Calculations on a free-standing (011) slab of monoclinic (P21/c) HfO₂ with 8 cation layers (clean surface, 2×1 supercell) with r²SCAN+rVV10 (remark: this method missed its lab check) yield an interlayer relaxation between cation layers 1 and 2 relative to the bulk (numbered from the surface, averaged over both faces) of -17.8 %, an interlayer relaxation between cation layers 2 and 3 relative to the bulk (numbered from the surface, averaged over both faces) of 6.2 %, an interlayer relaxation between cation layers 3 and 4 relative to the bulk (numbered from the surface, averaged over both faces) of -3.4 % and an interlayer relaxation between cation layers 4 and 5 relative to the bulk (numbered from the surface, averaged over both faces) of 1.8 %.